Computed values

amorphous Si₃N₄ with NH₂ and NH (rearranged configuration), one impact of a neutral 25 eV H atom, incidence along the surface normal, impact parameter 1.12 Å with respect to N at 4.2 Å depth and 0.41 Å with respect to Si at 5.2 Å depth, surface temperature 0 K, depth counted downward from the top host atom; r2SCAN molecular dynamics (remark: one trajectory, not a mean; a learned potential made the glass); shortest projectile–atom distance in the 5.6 fs snapshot: 1.73 angstrom; shortest projectile–atom distance in the 6.5 fs snapshot: 1.32 angstrom; shortest projectile–atom distance in the 8.5 fs snapshot: 0.78 angstrom; shortest projectile–atom distance in the 13.1 fs snapshot: 0.86 angstrom; shortest projectile–atom distance in the 20 fs snapshot: 1.53 angstrom; shortest projectile–atom distance in the 26.2 fs snapshot: 1.14 angstrom